Compound	Space group	Functional	Result
monoclinic HfS₃	P2₁/m, #11	r²SCAN and r²SCAN+rVV10	ω_LO,max 531 cm^-1
orthorhombic Sc₃BO₆	Cmc2₁, #36	DFT-r2SCAN	index of refraction for a-polarized light 2.080; n_b 2.031; refractive index n_c (E ∥ c) 2.077